Computed values

Within ωB97M-V/SMD//B3LYP-D4, the first transition state in the aqueous oxidation of the Si-Si bond of Si(SiH3)(OH)2-SiH3 (a cluster model of silicon) by H2O2 with H3O⁺ (3 further explicit waters, etchant at 1 mol/L, its parts already together, multistep oxidation; at this point: Si-O forms and H transfer) is found to have a WBI(Si–Si_leaving) of 0.94, a charge of the central Si in Knizia's intrinsic atomic orbital scheme of 1.00 e, a charge of the departing Si atom in the intrinsic atomic orbital basis of 0.37 e and a Si-O Wiberg bond order (forming bond) of 0.40.
the second transition state in the aqueous cleavage of the Si-Si bond of SiF-Si across the dimer of a nine-atom cage cut from Si(100) and capped with H (a cluster model of silicon) by OH⁻ (3 further explicit waters, etchant at 1 mol/L, associative path; at this point: Si-Si breaks) was studied in ωB97M-V/SMD//B3LYP-D4, where its WBI(Si–Si_leaving) equals 0.27, its charge of the central Si in Knizia's intrinsic atomic orbital scheme equals 1.02 e and its charge of the departing Si atom in the intrinsic atomic orbital basis equals -0.37 e.
Within ωB97M-V/SMD//B3LYP-D4, the first transition state in the aqueous cleavage of the Si-Si bond of SiH(SiH3)2-SiH3 (a cluster model of silicon) by HF2⁻ with NH4⁺ (3 further explicit waters, etchant at 1 mol/L, its parts already together, associative path; at this point: Si-F forms) is found to have a WBI(Si–Si_leaving) of 0.89, a charge of the central Si in Knizia's intrinsic atomic orbital scheme of 0.24 e, a charge of the departing Si atom in the intrinsic atomic orbital basis of 0.25 e and a Si-F Wiberg bond order (forming bond) of 0.16.
Within ωB97M-V/SMD//B3LYP-D4, the first transition state in the aqueous cleavage of the Si-Si bond of SiH2(OH)-Si(SiH3)(GeH3)2 (a cluster model of SiGe) by F⁻ (3 further explicit waters, etchant at 1 mol/L, associative path; at this point: Si-F forms) is found to have a WBI(Si–Si_leaving) of 0.91, a charge of the central Si in Knizia's intrinsic atomic orbital scheme of 0.94 e, a charge of the departing Si atom in the intrinsic atomic orbital basis of -0.12 e and a Si-F Wiberg bond order (forming bond) of 0.17.
Within ωB97M-V/SMD//B3LYP-D4, the first transition state in the aqueous oxidation of the Si-Si bond of SiH3-SiH3 (a cluster model of silicon) by H2O2 with NH3 (3 further explicit waters, etchant at 1 mol/L, its parts already together, multistep oxidation; at this point: Si-O forms) is found to have a WBI(Si–Si_leaving) of 0.99, a charge of the central Si in Knizia's intrinsic atomic orbital scheme of 0.47 e, a charge of the departing Si atom in the intrinsic atomic orbital basis of 0.36 e and a Si-O Wiberg bond order (forming bond) of 0.23.
Within ωB97M-V/SMD//B3LYP-D4, the first intermediate in the aqueous cleavage of the Si-Si bond of SiHF-Si on an edge of a ten-atom cage cut from silicon and capped with H, as on a (100) face (a cluster model of silicon) by water (3 further explicit waters, in pure water, associative path; at this point: adduct) is found to have a WBI(Si–Si_leaving) of 0.91, a charge of the central Si in Knizia's intrinsic atomic orbital scheme of 0.86 e, a charge of the departing Si atom in the intrinsic atomic orbital basis of -0.01 e and a bond order (Wiberg) of the new Si–O linkage of 0.63.
Within ωB97M-V/SMD//B3LYP-D4, the second transition state in the aqueous cleavage of the Si-Si bond of SiH(OH)-Si on an edge of a ten-atom cage cut from silicon and capped with H, as on a (100) face (a cluster model of silicon) by HF2⁻ (3 further explicit waters, etchant at 1 mol/L, associative path; at this point: Si-Si breaks) (remark: the vibrations don't confirm a saddle) is found to have a WBI(Si–Si_leaving) of 0.06, a charge of the central Si in Knizia's intrinsic atomic orbital scheme of 1.29 e and a charge of the departing Si atom in the intrinsic atomic orbital basis of -0.41 e.
Within ωB97M-V/SMD//B3LYP-D4, the first transition state in the aqueous cleavage of the Si-Si bond of SiH(OH)-SiH2 in the ring SiH(OH)(SiH2)3 (a cluster model of amorphous silicon) by water (3 further explicit waters, in pure water, direct path with no adduct; at this point: Si-O forms, Si-Si breaks and H transfer) is found to have a WBI(Si–Si_leaving) of 0.24, a charge of the central Si in Knizia's intrinsic atomic orbital scheme of 1.09 e, a charge of the departing Si atom in the intrinsic atomic orbital basis of -0.31 e and a Si-O Wiberg bond order (forming bond) of 0.56.
Within ωB97M-V/SMD//B3LYP-D4, the second transition state in the aqueous cleavage of the Si-Si bond of Si(SiH3)(OH)2-SiH3 (a cluster model of silicon) by H2F3⁻ (3 further explicit waters, etchant at 1 mol/L, associative path; at this point: Si-Si breaks and 4 H transfers) is found to have a WBI(Si–Si_leaving) of 0.07, a charge of the central Si in Knizia's intrinsic atomic orbital scheme of 1.56 e and a charge of the departing Si atom in the intrinsic atomic orbital basis of -0.29 e.
Within ωB97M-V/SMD//B3LYP-D4, the first transition state in the aqueous cleavage of the Si-Si bond of SiH2(SiH3)-SiH3 (a cluster model of silicon) by F⁻ with NH4⁺ (3 further explicit waters, etchant at 1 mol/L, its parts already together, associative path; at this point: Si-F forms) is found to have a WBI(Si–Si_leaving) of 1, a charge of the central Si in Knizia's intrinsic atomic orbital scheme of 0.31 e, a charge of the departing Si atom in the intrinsic atomic orbital basis of 0.38 e and a Si-F Wiberg bond order (forming bond) of 0.14.
Within ωB97M-V/SMD//B3LYP-D4, the second transition state in the aqueous oxidation of the Si-Si bond of Si(OH)3-SiH3 (a cluster model of silicon) by H2O2 (3 further explicit waters, etchant at 1 mol/L, multistep oxidation; at this point: H transfer) is found to have a WBI(Si–Si_leaving) of 0.85, a charge of the central Si in Knizia's intrinsic atomic orbital scheme of 1.51 e and a charge of the departing Si atom in the intrinsic atomic orbital basis of 0.28 e.
the intermediate in the aqueous cleavage of the Si-Si bond of SiH3-SiH3 (a cluster model of silicon) by HF2⁻ with NH4⁺ (3 further explicit waters, etchant at 1 mol/L, its parts already together, associative path; at this point: adduct) was studied in ωB97M-V/SMD//B3LYP-D4, where its WBI(Si–Si_leaving) equals 0.86, its charge of the central Si in Knizia's intrinsic atomic orbital scheme equals 0.63 e, its charge of the departing Si atom in the intrinsic atomic orbital basis equals 0.22 e and its bond order (Wiberg) of the new Si–F linkage equals 0.27.
the first transition state in the aqueous cleavage of the Si-Si bond of Si(SiH3)2(OH)-SiH3 (a cluster model of silicon) by HF (6 further explicit waters, etchant at 1 mol/L, associative path; at this point: Si-F forms) was studied in ωB97M-V/SMD//B3LYP-D4, where its WBI(Si–Si_leaving) equals 0.89, its charge of the central Si in Knizia's intrinsic atomic orbital scheme equals 0.61 e, its charge of the departing Si atom in the intrinsic atomic orbital basis equals 0.25 e and its Si-F Wiberg bond order (forming bond) equals 0.18.
Within ωB97M-V/SMD//B3LYP-D4, the first transition state in the aqueous cleavage of the Si-Si bond of Si(SiH3)(OH)2-SiH3 (a cluster model of silicon) by HF2⁻ with NH4⁺ (3 further explicit waters, etchant at 1 mol/L, its parts already together, associative path; at this point: Si-F forms) is found to have a WBI(Si–Si_leaving) of 0.93, a charge of the central Si in Knizia's intrinsic atomic orbital scheme of 1.07 e, a charge of the departing Si atom in the intrinsic atomic orbital basis of 0.33 e and a Si-F Wiberg bond order (forming bond) of 0.08.
the first transition state in the aqueous oxidation of the Si-Si bond of SiH(OH)2-SiH3 (a cluster model of silicon) by peracetic acid (3 further explicit waters, etchant at 1 mol/L, multistep oxidation; at this point: Si-O forms and H transfer) was studied in ωB97M-V/SMD//B3LYP-D4, where its WBI(Si–Si_leaving) equals 0.92, its charge of the central Si in Knizia's intrinsic atomic orbital scheme equals 1.22 e, its charge of the departing Si atom in the intrinsic atomic orbital basis equals 0.30 e and its Si-O Wiberg bond order (forming bond) equals 0.24.
Within ωB97M-V/SMD//B3LYP-D4, the first transition state in the aqueous oxidation of the Si-Si bond of Si(SiH3)F2-SiH3 (a cluster model of silicon) by H2O2 with NH3 (3 further explicit waters, etchant at 1 mol/L, its parts already together, multistep oxidation; at this point: Si-O forms and H transfer) is found to have a WBI(Si–Si_leaving) of 0.94, a charge of the central Si in Knizia's intrinsic atomic orbital scheme of 1.15 e, a charge of the departing Si atom in the intrinsic atomic orbital basis of 0.34 e and a Si-O Wiberg bond order (forming bond) of 0.20.